DFT results

amorphous HfO2 surface with an OH density of 6.7 nm⁻², reaction [C2H5O]* + Hf(MeCp)2Me(OMe) → Me* + [C2H5O]Hf(MeCp)2(OMe) (Hf(MeCp)2Me(OMe) = methoxo(methyl)bis(methylcyclopentadienyl)hafnium) at a full inhibitor layer of ethanol (bound by EtOH + OH* → C2H5O* + H2O; 5.9 per nm²), 1.19 nm² cell, gas at 10 Pa; transition-state theory on r2SCAN+rVV10 (remark: not checked against measurements; a higher saddle may lie on the way; one patch of a glass that a learned potential made; with estimated vibrations); log10(A / s⁻¹) for the reaction from the adsorbed state at 250 °C 10.8; log10 of the first-order rate constant for reaction of the adsorbed species, in s⁻¹, at 250 °C -23.5